With DFT-r2SCAN, we obtain for tin incorporated on the magnesium sublattice in trigonal Ga1 Mg1 Rh1 (space group #157) (substitution level 1/9) a density of states within about 0.4 eV of the Fermi level of 0.360 states/eV per atom. With DFT-PBEsol, we obtain for trigonal Mg1 Si2 Sr1 Zn2(11-20) surface (space group #164) (film thickness 4.2 Å) a surface energy of 0.9 J/m2. Calculations on antimony incorporated on the copper sublattice in orthorhombic Ca1 Cu1 O4 Pt1 (space group #74) (substitution level 1/4) with WC yield a net spin moment of the cell of 2.001 μB and a largest spin moment on one atom of 0.534 μB. Calculations on a neutral missing phosphorus atom (site 1 of 3) in rhombohedral Al4 As4 B3 P3 (space group #160) (supercell size: 56 atoms, reference: pure elements) with r2SCAN+D4 (remark: doubtful: it includes the strain energy of another functional's geometry) yield a defect formation energy of 4.1 eV. Calculations on lutetium incorporated on the lanthanum sublattice (next to 4 Ag and 8 Si) in orthorhombic Ag1 La2 Si3 (space group #69) (substitution level 1/8) with WC yield a density of states within about 0.4 eV of the Fermi level of 0.406 states/eV per atom. With HISS, we obtain for orthorhombic Ru6 Sc5 Zr1(001) surface (space group #71) (film thickness 13.5 Å) a calculated band gap of 0.0 eV. Calculations on a neutral gold-on-scandium antisite defect (next to 6 Au, 2 Pt and 6 Sc) in orthorhombic Au3 Pt1 Sc4 (space group #47) (32 atoms/cell) with DFT-PBEsol yield a density of states within about 0.4 eV of the Fermi level of 0.649 states/eV per atom. With DFT-r2SCAN, we obtain for a neutral Ta vacancy (8-fold site) in TaRu2RhAl2 (space group P4mm) (48-atom cell) a mean outward shift of the defect site's first shell of neighbours of -0.026 Å and a largest shift of a host atom of 0.129 Å.